Compound, Space group, System, Method, Remark, ΔE_sub [eV]
triclinic Ag1 Ba2 Cu2 Na1 O4, No. 2, "palladium-on-copper substitution (6-fold site), 1 out of 6", PBE, -, 1.0
tetragonal Ga2 Th1, No. 141, "indium-on-gallium substitution, (001)-oriented, in-plane biaxial strain of +1.6%, 1 of 20 sites doped", r2SCAN, -, 0.8
cubic K2 O6 Sb1 Ta1, No. 225, "fluorine-on-oxygen substitution, 1 out of 24", LDA, doubtful: it includes the strain energy of another functional's geometry, 0.1
In3GaAs3Bi, Amm2, "Si substituting for As (next to 2 Ga and 2 In), 1 in 12", PBEsol, -, 0.8
low quartz (silicon dioxide), -, "gallium-on-silicon substitution, 1 out of 9", r2SCAN+D3(BJ), doubtful: it includes the strain energy of another functional's geometry, 6.3
trigonal Ge1 Se1 Sn2 Te2, No. 156, "phosphorus-on-tellurium substitution (next to 3 Ge and 3 Sn), 1 out of 8", PBEsol, -, 0.6
Hf3Zr3N4O6, Cm, "C substituting for N (site 4 of 4), 1 in 8", PBEsol, doubtful: it includes the strain energy of another functional's geometry, 4.7
NbWSe3Te, P3m1, "Bi substituting for W, 1 in 4", RPBE, doubtful: it includes the strain energy of another functional's geometry, 3.0
triclinic Ge3 N4 O2 Si1, No. 1, "selenium-on-nitrogen substitution (site 2 of 4), 1 out of 12", PET-OMat-S+D3(BJ) (machine-learned potential), -, 2.8
rhombohedral Co1 Ni1 Si4, No. 166, "platinum-on-nickel substitution, 1 out of 4", PBEsol, -, 0.2
orthorhombic palladium monogermanide, -, "aluminum-on-germanium substitution, 1 out of 16", MACE-MPA-0 (machine-learned potential), -, -0.7
trigonal C2 Ge2 Si3 Sn1, No. 156, "gallium-on-tin substitution, 1 out of 4", PBE+D3, doubtful: it includes the strain energy of another functional's geometry, -1.0